RPBE on r²SCAN+rVV10 geometries run on one Y atom on free-standing monolayer 1H-MoS2 with Re in place of one Mo (remark: the same calculation in r2SCAN+rVV10 missed its lab check) finished: transition-state energy relative to the isolated atom, for passage through the sheet = 1.55 eV, energy at the through-sheet saddle point with respect to an adatom on the defect-free sheet = 3.35 eV
RPBE on r²SCAN+rVV10 geometries run on Hf adatom on suspended single-layer 1H-MoS2 with a single Re_Mo substitution (remark: the same calculation in r2SCAN+rVV10 missed its lab check) finished: transition-state energy relative to the isolated atom, for passage through the sheet = -1.08 eV, energy at the through-sheet saddle point with respect to an adatom on the defect-free sheet = 0.86 eV
r²SCAN+rVV10 run on Zr adatom on a free-standing 1T-PtS2 monolayer with a nearest-neighbour S divacancy across the layer, one vacancy in the top and one in the bottom face (remark: this method missed its lab check; may not be converged; the empty opening is metastable) finished: transition-state energy relative to the isolated atom, for passage through the sheet = -7.24 eV, ΔE_TS for passing through the sheet (ref. bulk Zr) = -1.29 eV, energy at the through-sheet saddle point with respect to an adatom on the defect-free sheet = -1.77 eV
r²SCAN+rVV10 run on one Zr atom on free-standing monolayer 1H-MoTe2 with two Te vacancies, one in each face and as close as they can be (remark: this method missed its lab check) finished: transition-state energy relative to the isolated atom, for passage through the sheet = -5.10 eV, ΔE_TS for passing through the sheet (ref. bulk Zr) = 0.86 eV, energy at the through-sheet saddle point with respect to an adatom on the defect-free sheet = -2.86 eV
r²SCAN+rVV10 run on Hf adatom on a free-standing 1T-TiS2 monolayer with a nearest-neighbour S divacancy across the layer, one vacancy in the top and one in the bottom face (remark: this method missed its lab check; the empty opening is metastable) finished: transition-state energy relative to the isolated atom, for passage through the sheet = -5.90 eV, ΔE_TS for passing through the sheet (ref. bulk Hf) = 0.79 eV, energy at the through-sheet saddle point with respect to an adatom on the defect-free sheet = 0.80 eV
HSE06-D3(BJ) on r²SCAN+rVV10 geometries run on one Se atom on free-standing graphene with a 21.8° tilt boundary of pentagons and heptagons (remark: r2SCAN+rVV10 missed the one such barrier measured; bonds of the sheet break open; partly strain, at r2SCAN+rVV10's lattice constant) finished: energy of the penetration transition state with respect to the isolated atom = 6.50 eV
rev-vdW-DF2 on r²SCAN+rVV10 geometries run on one Ca atom on a free-standing graphene membrane with a F-terminated nanopore made by removing one six-membered ring, with 6 rim atoms bearing one F each (remark: the same calculation in r2SCAN+rVV10 missed its lab check) finished: transition-state energy relative to the isolated atom, for passage through the sheet = -1.82 eV, energy at the through-sheet saddle point with respect to an adatom on the defect-free sheet = -0.91 eV
HSE06-D3(BJ) on r²SCAN+rVV10 geometries run on one N atom on free-standing monolayer h-BN with a four-atom hole (one N and its three neighbours) whose 6 rim atoms are replaced by O (remark: r2SCAN+rVV10 missed the one such barrier measured; changing places with one of the sheet's atoms may be far easier; partly strain, at r2SCAN+rVV10's lattice constant) finished: energy of the penetration transition state with respect to the isolated atom = 0.47 eV, transition-state energy for passing through the sheet, relative to ½ N2 = 5.34 eV, ΔE_TS (permeation, pristine-sheet adatom reference) = 0.67 eV
rev-vdW-DF2 on r²SCAN+rVV10 geometries run on one Pt atom on unsupported 1H-MoS2 monolayer at 4% biaxial tensile strain with a closest pair of S vacancies split between the two faces (remark: the same calculation in r2SCAN+rVV10 missed its lab check; may not be converged) finished: transition-state energy relative to the isolated atom, for passage through the sheet = -5.26 eV, energy at the through-sheet saddle point with respect to an adatom on the defect-free sheet = -1.89 eV
r²SCAN+rVV10 run on one Se atom on free-standing monolayer h-BN with a four-atom hole (one N and its three neighbours) whose 6 rim atoms are replaced by O (remark: r2SCAN+rVV10 missed the one such barrier measured) finished: energy of the penetration transition state with respect to the isolated atom = 1.06 eV, ΔE_TS (permeation, pristine-sheet adatom reference) = 1.50 eV
HSE06-D3(BJ) on r²SCAN+rVV10 geometries run on one C atom on free-standing monolayer 1H-WSe2 with one Se vacancy in the upper face (remark: r2SCAN+rVV10 missed the one such barrier measured; bonds of the sheet break open; partly strain, at r2SCAN+rVV10's lattice constant) finished: energy of the penetration transition state with respect to the isolated atom = -2.47 eV
HSE06+rVV10 on r²SCAN+rVV10 geometries run on single Sr atom on Se-deficient freestanding monolayer 1T-HfSe2, one Se atom removed from the top surface (remark: the same calculation in r2SCAN+rVV10 missed its lab check; may not be converged) finished: transition-state energy relative to the isolated atom, for passage through the sheet = 0.06 eV, energy at the through-sheet saddle point with respect to an adatom on the defect-free sheet = 3.24 eV
HSE06+rVV10 on r²SCAN+rVV10 geometries run on single Sc atom on S-deficient freestanding monolayer 1T-PtS2, one S atom removed from the top surface (remark: the same calculation in r2SCAN+rVV10 missed its lab check) finished: transition-state energy relative to the isolated atom, for passage through the sheet = -4.04 eV, energy at the through-sheet saddle point with respect to an adatom on the defect-free sheet = 0.38 eV
HSE06+rVV10 on r²SCAN+rVV10 geometries run on one Sc adatom on free-standing monolayer 1T-PtSe2 with one Pt vacancy (remark: the same calculation in r2SCAN+rVV10 missed its lab check; may not be converged; the atom pulls one of the sheet's from its place) finished: transition-state energy relative to the isolated atom, for passage through the sheet = -5.71 eV, energy at the through-sheet saddle point with respect to an adatom on the defect-free sheet = -1.44 eV
rev-vdW-DF2 on r²SCAN+rVV10 geometries run on one P atom on free-standing pristine monolayer 1H-WS2 (remark: r2SCAN+rVV10 missed the one such barrier measured; partly strain, at r2SCAN+rVV10's lattice constant) finished: energy of the penetration transition state with respect to the isolated atom = 3.07 eV
HSE06-D3(BJ) on r²SCAN+rVV10 geometries run on one Br atom on free-standing monolayer 1H-WSe2 with two Se vacancies, one in each face and as close as they can be (remark: r2SCAN+rVV10 missed the one such barrier measured; bonds of the sheet break open; new bonds form within the sheet; an electronic state is unsure; partly strain, at r2SCAN+rVV10's lattice constant) finished: energy of the penetration transition state with respect to the isolated atom = -0.22 eV, transition-state energy for passing through the sheet, relative to ½ Br2 = 0.93 eV, ΔE_TS (permeation, pristine-sheet adatom reference) = 0.63 eV